compound; symmetry; functional; result
Mg6Rh5Zn; Immm; r²SCAN; "unscreened Drude plasma energy 4.79 eV; lowest unscreened intraband plasma energy over electric-field directions 4.49 eV; ħω of the lowest plasmon 14.85 eV; LSPR quality factor −ε′/ε″ (λ = 633 nm) 0.53; solar absorptivity of the opaque material 35 %; T_vis of a 10 nm film 28 %"
HfTi5Fe6; Cmmm; r²SCAN; calculated band gap with SOC 0.00 eV
Ra(OH)Br·2H2O; P4/nmm; r²SCAN + SOC; "SOC-induced valence-band spin splitting 0.00 meV; valence-band spin-splitting coefficient α 0.00 eV Å; CB spin splitting 0.00 meV; conduction band spin splitting parameter αc 0.00 eV Å"
SrZr3N4; R-3m; r²SCAN; "real part of the relative permittivity at 633 nm -4.3; dielectric loss factor ε″ at 633 nm wavelength 1.7"
BaCu2O2; I4_1/amd; r²SCAN; "K/μ 3.36; longitudinal wave velocity 4.22 km/s; shear sound velocity 1.95 km/s; average acoustic velocity 2.19 km/s; Debye temperature TD 257 K; amorphous limit of the lattice thermal conductivity 0.70 W/(m·K)"
Ta6VPd; I4/mmm; r²SCAN; "electron occupation of the 5d subshell per tantalum atom 4.0; Ta 5d-band center vs. EF (occupied states) -2.05 eV; electron occupation of the 3d subshell per vanadium atom 4.0; V 3d-band center vs. EF (occupied states) -1.21 eV; electron occupation of the 4d subshell per palladium atom 9.0; Pd 4d-band center vs. EF (occupied states) -4.34 eV"
Cs4Cd2PbSn; Amm2; r²SCAN; electron effective mass 0.56 m₀
AgGaCl5; C2/c; r²SCAN+rVV10; calculated VBM–CBM gap 0.50 eV